With r2SCAN+rVV10 with HSE06 band edges, we obtain for a H vacancy in C11H13ClN2O2 [P21] (lattice site 2a (0.18 0.02 0.57), host decomposition products as atomic reservoirs) a defect formation energy at the valence band maximum (q = +1) of 1.77 eV.
Calculations on Pr on Ba's site in BaHf2O5 [C2/m] (site 4i at 0.15 0 0.5, in the growth that favours it most) with r2SCAN with HSE06 band edges (remark: further charges may be stable) yield a defect formation energy at the valence band maximum (q = +1) of -3.95 eV.
With r2SCAN with HSE06 band edges, we obtain for S on O's site in B-Nb2O5 [C2/c] (site 8f at 0.11 0.45 0.97, in the growth that favours it most) (remark: further charges may be stable) a defect formation energy at the valence band maximum (q = +4) of -8.50 eV, a defect formation energy at the valence band maximum (q = +3) of -5.20 eV, a defect formation energy at the valence band maximum (q = +2) of -3.23 eV, a defect formation energy at the valence band maximum (q = +1) of -0.36 eV and a defect formation energy at the valence band maximum (q = 0) of 1.77 eV.
With r2SCAN with HSE06 band edges, we obtain for the Zn self-interstitial in inverse spinel zinc orthostannate [Imma] (defect formation energy minimized over growth conditions) (remark: further charges may be stable) a defect formation energy at the valence band maximum (q = +1) of -0.34 eV.